Calculated properties

| Formula | Space group | Method | Remark | Formation energy [eV per atom] |
|---|---|---|---|---|
| In5As2Sb3 | Imm2, no. 44 | r²SCAN+D3(BJ)-ATM+SOC | doubtful: it includes the strain energy of another functional's geometry | -0.26 |
| W5Ta4 | I4/mmm, no. 139 | MACE-MPA-0 (machine-learned potential) | - | -0.08 |
| Na3AuO2 | P42/mnm, no. 136 | r²SCAN | - | -1.20 |
| Sc3NiAl5 | P-62m, no. 189 | HSE06 | doubtful: it includes the strain energy of another functional's geometry | -0.63 |
| MgCd2HgSe4 | I-42m | PBEsol | - | -0.64 |
| Y5Ga4 | C2/m, no. 12 | r²SCAN+D3(BJ)-ATM | - | -0.70 |
| Ga2Al3As3Sb2 | Imm2, no. 44 | r²SCAN+SOC | doubtful: it includes the strain energy of another functional's geometry | -0.40 |
| Ru6Pt | C2/m | vdW-DF3-opt2 | doubtful: it includes the strain energy of another functional's geometry | 0.08 |
| In3AlN2AsP | P1, no. 1 | PBEsol | - | -0.09 |
| NiNbGe2 | P4/nmm, no. 129 | PBEsol | - | -0.44 |
| MgBe2Zn2S5 | R3m | PBEsol | - | -0.99 |
| MnFe11Pt4Pd2Ni2 | I4mm | r²SCAN | - | -0.16 |
| Pd2Au5Zn | Pbam | GAM | doubtful: it includes the strain energy of another functional's geometry | -0.15 |
| GeSi13 | R3m, no. 160 | LDA | - | 0.01 |
| HfNbPt14 | Cmmm, no. 65 | vdW-DF2 | doubtful: it includes the strain energy of another functional's geometry | -0.30 |
| Ca2Mg3Y | P4/mmm | OFR2 | doubtful: it includes the strain energy of another functional's geometry | -0.08 |
| Cd2Zn3S2Se3 | R3m, no. 160 | r²SCAN | - | -0.82 |
| LiGaSi | F-43m, no. 216 | PET-OMat-S+D3(BJ) (machine-learned potential) | - | -0.20 |
| Ti4MoIr5 | P4/mmm, no. 123 | r²SCAN | - | -0.78 |
| VPt | P4/mmm | MACE-MPA-0 (machine-learned potential) | - | -0.56 |
| La6As2SbBiP2 | C2/m, no. 12 | PBEsol | - | -1.36 |
| SnSSe | C2/m, no. 12 | rVV10 | - | -0.39 |
| HfPt3Pd4 | Immm, no. 71 | r²SCAN | - | -0.59 |
| SrCuP | P-6m2, no. 187 | r²SCAN+SOC | doubtful: it includes the strain energy of another functional's geometry | -0.94 |
| Cd2OTe | I-42d | LDA | doubtful: it includes the strain energy of another functional's geometry | -0.68 |
| Ti3Fe5RuSi3 | Imm2, no. 44 | r²SCAN+rVV10 | - | -0.61 |
| Ca4ZnCdN4 | Cmmm, no. 65 | PBEsol+D3(BJ) | doubtful: it includes the strain energy of another functional's geometry | -0.78 |
| Ca4Mg5Sc | P4/mmm, no. 123 | PBEsol | - | -0.06 |
| CsCuAs | C2/m, no. 12 | r²SCAN+SOC | doubtful: it includes the strain energy of another functional's geometry | -0.39 |
| In2PSb | Amm2, no. 38 | PBEsol | - | 0.04 |
| In4Al4PNAs6 | I-42m, no. 121 | r²SCAN | - | -0.42 |
| SnHfSi2O7 | C2, no. 5 | HSE06 | - | -2.74 |